Simulation summary

MgBe2P2 (P-3m1), at 300 K
functional: DFT (r2SCAN)
ω at 50% κph accumulation (100 nm grains): 163 cm-1
ω at 90% κph accumulation (100 nm grains): 288 cm-1

AgDyTe2 (P-421m, tetragonal), CB electrons
functional: hybrid DFT (HSE06)
S (600 K, doping 1e+18 cm⁻³): -593 uV/K
S (600 K, doping 1e+19 cm⁻³): -397 uV/K
S (600 K, doping 1e+20 cm⁻³): -215 uV/K
S (600 K, doping 1e+21 cm⁻³): -92 uV/K